- (0001) slab in vacuum with 10 cation layers cleaved from bulk wurtzite GaN (space group P6_3mc), 2×2 lateral supercell (A = 35 Å²), F⁻ anions added on the positive polar face and H⁺ cations on the negative one, 3 per face: r²SCAN+rVV10 (remark: not checked against measurements) surface excess stress parallel to the cell edge of length 6.37 Å (positive values indicate tension) 1.24 N/m, surface stress perpendicular to the 6.37 Å cell edge (tensile positive) 1.24 N/m, magnitude of the shear component of the surface stress along the 6.37 Å axis 0.00 N/m